Calculated properties

1. tetragonal HgPdZr4 (space group P4/mmm): optB88-vdW formation energy -0.34 eV/atom
2. hexagonal SrHOCl (space group P6_3mc): DFT-LDA (remark: doubtful: it includes the strain energy of another functional's geometry) formation energy -2.39 eV/atom
3. orthorhombic Hf2PbSrO6 (space group Imm2): MACE-MPA-0 (machine-learned potential) formation energy -3.15 eV/atom
4. orthorhombic SnNi4Y (space group Cmmm): DFT-LDA formation energy -0.44 eV/atom
5. trigonal MoSiGe (space group P3_212): GGA-PBEsol formation energy -0.36 eV/atom
6. TiVGe4 (space group F222): r²SCAN formation energy -0.25 eV/atom
7. Li4BaSb2 (space group R-3m): GGA-PBEsol formation energy -0.80 eV/atom
8. monoclinic ScGe2SbSe4S (space group Cm): DFT-LDA (remark: doubtful: it includes the strain energy of another functional's geometry) formation energy -0.62 eV/atom